At the r²SCAN+rVV10 with PBEsol's Born charges and ε∞ level, the 16-formula-unit anatase TiO2 cell containing 1 Be_Ti and 1 oxygen vacancy (V_O) (most stable of the configurations tested, unstressed P1 structure, axes as in ideal anatase with a ≤ b, single-domain constant-strain values at 0 K) (remark: this method missed its lab check; the cell is polar, so this may be a frozen ferroelectric's response) shows an orientationally averaged static dielectric constant of 38.3, a static εr (E ∥ a) of 44.7, a static dielectric constant along b of 46.7 and a static k value in the c direction of 23.4.

According to ωB97X-D3(BJ), gaseous AsH2Et⁺ (doublet, cation of: ethylarsine) has a net atomic charge of arsenic in the Hirshfeld scheme of 0.57 e, a Hirshfeld charge on each terminal H atom bonded to the central As of 0.08 e, a Hirshfeld fragment charge of C2H5 of 0.27 e, a Hirshfeld Nα − Nβ for the As atom of 0.78, a Hirshfeld spin on each terminal H bound directly to the central As of 0.04 and a Hirshfeld spin population on the ethyl ligand of 0.14.

According to DFT-HSE06, self-trapped holes (a peroxide at charge +2) in amorphous In-Zn oxide (In:Zn = 1:1) (on atoms within a few Å of an O site at the top of the valence band, originally bonded to Zn at 1.97 Å, Zn at 2.05 Å, In at 2.15 Å, In at 2.19 Å) (remark: a learned potential made the glass; not checked against measurements, and a related check on crystals missed; one site in one model; includes a lasting rearrangement of the glass) has a (+2/0) thermodynamic transition level below the conduction band edge of 1.00 eV and a (+2/0) thermodynamic transition level above the valence band edge of 1.09 eV.

According to r²SCAN+rVV10, octafluorocyclobutane adsorbed on bare cubic TaN(100), distorted (coverage 0.65 per nm², reacted: split into C4F6 (on Ta) and 2 × F (on Ta), 2 C-F bonds opened) (remark: the thin slab distorts; the surface is metastable, as it has a lower form) has a length of the shortest adsorbate-to-surface F-Ta bond of 1.92 Å.

According to rev-vdW-DF2 on r²SCAN+rVV10 geometries, single Rh atom on suspended 1H-MoS2 monolayer with a 21.8° 5-7 tilt grain boundary having Mo-Mo bonds (remark: the same calculation in r2SCAN+rVV10 missed its lab check) has an adsorption energy at the most stable site, relative to the isolated atom (positive = bound) of 5.36 eV, an ETS (through-sheet penetration, free atom = 0) of -3.89 eV, an energy at the most stable site relative to an adatom on the pristine sheet of -2.07 eV and an energy relative to an adatom on the pristine sheet at the transition state for passing through of -0.60 eV.

At the DFT-r2SCAN level, a Zn atom (bonded to 4 O; 2.55 Å from the defect) at an O vacancy holding two H (charge +2; as one H on metal and a hydroxyl; the missing O was bonded to 3 In and 1 Ga; nearest metals Ga at 1.8 Å, In at 2.3 Å, In at 2.3 Å, In at 2.3 Å and In at 3.5 Å) in amorphous In-Ga-Zn-O (In:Ga:Zn = 5:1:3) (remark: not checked against measurements; a learned potential made the glass; without the cell's charged background, about 0.2 eV higher per unit of positive charge; with the core hole its sign may differ) shows an initial-state Zn 1s core-level binding energy shift relative to the Zn average in the defect-free film of 0.48 eV and a Zn 1s binding energy shift in the initial-state approximation, relative to the same atom without the defect of 0.17 eV.

According to DFT-r2SCAN, interstitial H near the interface of Al2O3 on Si(001) (6.4 Å into the amorphous Al2O3 from interface 2, the lower (001) face of Si against Al2O3, bonded to 1 O at charge +1, bonded to 2 Al at charge -1) (remark: one site in one model; the same calculation in HSE06 missed its lab check) has a trap energy ET − EV for the +1/-1 transition, referenced to the Si valence band of 0.64 eV.

At the r²SCAN+rVV10//rev-vdW-DF2 level, adsorbed SiClF3 on Si/Ti-terminated Ti5Si3(0001) (remark: the same calculation in rev-vdW-DF2 missed its lab check; run without spin, with rev-vdW-DF2's change with spin added; the program warned about an electronic state; some starts fell apart, so it may be short-lived) shows an E_ads (negative if bound) of -1.99 eV and a reaction energy of formation from gaseous HF, SiH4, HCl and H2 of -6.97 eV.